Calculated properties

gaseous ZrS2⁺, doublet, cation of: zirconium disulfide
functional: ωB97X-D3(BJ)
mode 1 harmonic frequency (3 modes sorted low to high): 159 cm⁻¹
mode 2 harmonic frequency (3 modes sorted low to high): 334 cm⁻¹
mode 3 harmonic frequency (3 modes sorted low to high): 571 cm⁻¹

orthorhombic (Pca2_1) Hf0.5Zr0.5O2(001) ferroelectric capacitor with Ti-terminated TiN(111) electrodes at zero bias, 8 cation planes thick, ordered alloy, rock-salt TiN strained to fit the film, abrupt single-domain model, polarization counted from cubic fluorite, with 1/6 O removed for each outermost cation at its top interface, polarized toward the top interface
functional: LDA on r2SCAN+rVV10 geometries
remark: the same calculation in HSE06 missed its lab check; a band edge is near the Fermi level in r2SCAN+rVV10, so carriers may spill into the film
EC − EF at the interface that the polarisation points away from: 0.67 eV
electron barrier height for polarization directed toward the interface: 0.26 eV
hole Schottky barrier height with polarization pointing away from the interface: 3.29 eV
hole SBH at the interface on the head side of the polarization vector: 3.70 eV

wurtzite AlN doped with In (8.33% of all cation sites), with the dopants restricted to alternating c-planes, no external stress, supercell composition Al44In4N48, one polar domain
functional: PBEsol
remark: not checked against measurements
piezoelectric tensor element e33: 1.48 C m⁻²
piezoelectric tensor element e31: -0.62 C m⁻²
piezoelectric tensor element e15: -0.36 C m⁻²
e31,eff of a substrate-clamped thin film: -1.07 C m⁻²

supported Ru_3 cluster on (2×1) Si(100) with a non-alternating OH/H termination (one of each per dimer, OH on one side of the row only), minimum-energy geometry found, adsorbate–surface reaction allowed
functional: PBEsol
remark: the same calculation in r2SCAN+rVV10 missed its lab check; an atom lies within the surface; it reacts with the surface, and a lower structure may well be missing
energy per atom to break the cluster up completely into isolated adatoms on the surface: 0.34 eV
excess energy per atom relative to the bulk metal: 1.00 eV
per-atom atomization energy of the supported cluster, to free atoms and the bare surface: 6.77 eV

a-Al2O3 with an areal fluorine density of 7.2×10¹⁴ cm⁻², reaction AlBr3* → Al vacancy + AlBr3(g) at a top Al atom (originally bonded to 2 O and 2 F), surface area of 1.11 nm² per cell
functional: ωB97M-V//r2SCAN+rVV10
remark: not checked against measurements; a state may be metastable; one patch of a glass that a learned potential made; the surface is metastable, as it has a lower form
etch product desorption energy: 1.75 eV

a parallel bilayer of InSe with its upper layer shifted 1/6 of the cell's long diagonal from AbbA AbbA stacking, at +2% biaxial strain, sites lettered from the bottom, anions in capitals, AbbA BccB is at 1/3
functional: r2SCAN+rVV10
remark: not checked against measurements
sliding energy measured from the AbbA BccB registry: 62.75 meV per unit cell
interlayer distance between facing atomic planes: 3.557 Å
potential step (top vacuum minus bottom vacuum): 2.3 mV

AsH3 on the (101) surface of α-cristobalite SiO2 carrying 4.9 Si–CH3 groups per nm², undissociated, 0.61 molecules/nm²
functional: r2SCAN+rVV10
min. nonbonded d(H···O), H in adsorbate, O in surface: 2.59 Å
largest change in d(As–H) from the free to the adsorbed molecule: 0.002 Å

EtSH adsorbed on bare bixbyite In2O3(111), coverage 0.56 per nm², reacted: split into C2H5S (on In) and H (on O), 1 S-H bond opened
functional: rev-vdW-DF2//r2SCAN+rVV10
remark: not checked against measurements; other products may be lower
energy of reactive adsorption from the gas phase, negative for exothermic adsorption: -2.16 eV